{"formula": "m-hafnium oxide", "case": "Cu-for-Hf substitution, spin magnetic moments of 2 and 1 μB in charge states +1 and 0, respectively", "xc": "DD-r2SCAN", "remark": "the same atoms are lower as another defect; the spin is unsure; such values missed their lab check", "vertical optical emission energy, conduction band to defect, charge +1 before capture [eV]": 4.63}
{"formula": "3C-SiC", "sg": "F-43m", "case": "Ni on Si's site, net spin 2 μB at charge 0 and 3 μB at charge -1", "xc": "r2SCAN", "remark": "such energies were too low in their lab check", "vertical optical emission energy, conduction band to defect, charge 0 before capture [eV]": 0.61, "vertical photoionisation energy for electron release from charge state -1 [eV]": 1.11, "vertical emission energy for radiative hole capture at charge state -1 [eV]": 0.62, "vertical excitation energy from the VBM to the defect level, initial charge state 0 [eV]": 1.11}
{"formula": "beta-silicon nitride", "case": "Hg-for-Si substitution, spin magnetic moments of 1 and 0 μB in charge states -1 and -2, respectively", "xc": "HISS", "remark": "such values missed their lab check", "vertical optical emission energy, conduction band to defect, charge -1 before capture [eV]": 4.03, "vertical photoionisation energy for electron release from charge state -2 [eV]": 5.33, "vertical emission energy for radiative hole capture at charge state -2 [eV]": 1.29, "vertical excitation energy from the VBM to the defect level, initial charge state -1 [eV]": 2.60}
{"formula": "α-alumina", "case": "Al vacancy defect, total magnetization (μB): 2 for q = +1, 3 for q = 0, metastable minimum for q = 0", "xc": "DD-r2SCAN", "remark": "such values missed their lab check", "vertical optical emission energy, conduction band to defect, charge +1 before capture [eV]": 2.79, "vertical photoionisation energy for electron release from charge state 0 [eV]": 9.58, "vertical emission energy for radiative hole capture at charge state 0 [eV]": 0.57, "vertical excitation energy from the VBM to the defect level, initial charge state +1 [eV]": 7.36}
{"formula": "hexagonal gallium nitride", "case": "Ru in an interstitial position, total magnetization (μB): 1 for q = +1, 0 for q = 0, metastable minimum for q = +1", "xc": "DD-r2SCAN", "remark": "one charge is never the lowest (negative U); the spin is unsure; such values missed their lab check", "vertical optical emission energy, conduction band to defect, charge +1 before capture [eV]": 0.54, "vertical photoionisation energy for electron release from charge state 0 [eV]": 1.59, "vertical emission energy for radiative hole capture at charge state 0 [eV]": 2.10, "vertical excitation energy from the VBM to the defect level, initial charge state +1 [eV]": 3.15}